Calculated properties

Calculations on full-Heusler Co<sub>2</sub>FeGe (double counting: fixed, kelvin: 600) with r2SCAN+DMFT at 600 K with a fixed double counting yield a proportion of states on the magnetic ions at the poorer edge of the DMFT band gap, defined as 0 if the gap is absent or set by a broad band of 0.00 %.